Q: What does DD-PBE0 give for Cl-doped amorphous Ga-Zn-O (one Cl_O, Ga:Zn = 1:2) (at an O site originally bonded to Ga at 1.92 Å, Zn at 1.96 Å, Zn at 1.99 Å, Zn at 2.09 Å) (remark: a learned potential made the glass; not checked against measurements; one site in one model; includes a lasting rearrangement of the glass)?
A: The (+/-) defect level below the bottom of the conduction band is -0.08 eV.

Q: What does ωB97X-D3(BJ) give for the entrance-channel complex of the gas-phase NiCl<sub>2</sub> + N<sub>2</sub>H<sub>4</sub> → Ni(NH<sub>2</sub>NH)Cl + HCl protolysis (triplet)?
A: The Ni–Cl distance (bond broken in the reaction) is 2.14 Å, the Mayer bond order of the Ni–Cl bond broken in the reaction is 0.93, the H–N distance (bond broken in the reaction) is 1.02 Å, the Mayer bond order of the H–N bond broken in the reaction is 0.97, the Ni–N separation for the bond created by the reaction is 2.04 Å and the bond order (Mayer) of the Ni–N bond formed on going from reactants to products is 0.50.

Task: estimate the r²SCAN result for an In atom (neighbours O at 2.12, 2.18, 2.23, 2.24 and 2.32 Å; nearest metal Ga at 3.39 Å; 2.28 Å from the defect) at an O vacancy (charge +1; the missing O was bonded to 1 In and 2 Ga; nearest metals Ga at 1.8 Å, Ga at 2.1 Å, In at 2.3 Å, In at 3.1 Å and In at 3.5 Å) in non-crystalline In-Ga oxide of metal composition In:Ga = 2:1 (remark: not checked against measurements; a learned potential made the glass; it may ionize in a larger cell; this method's Ga and In couplings were 30 to 70% too small in two measured radicals; the isotropic part lacks core polarization; this form is never the stable one in HSE06).
Answer: isotropic hyperfine constant A<sub>iso</sub> of ¹¹⁵In 882 MHz, smallest-magnitude principal value of the ¹¹⁵In hyperfine tensor 862 MHz, middle eigenvalue of the In-115 hyperfine matrix (ordered by magnitude) 865 MHz and ¹¹⁵In hyperfine coupling tensor principal component (largest in magnitude) 919 MHz

Q: What does r2SCAN+rVV10 give for tetragonal (P42/nmc) Hf0.5Zr0.5O2 with Zn on 3.12% of the cation sites and compensating vacancies on 1.56% of the O sites (clamped to the polar phase's (001) plane at -2% biaxial strain, in its own lowest orientation, one quasi-random Zr16Hf15ZnO63 cell) (remark: not checked against measurements)?
A: The direction-averaged optical permittivity is 4.89.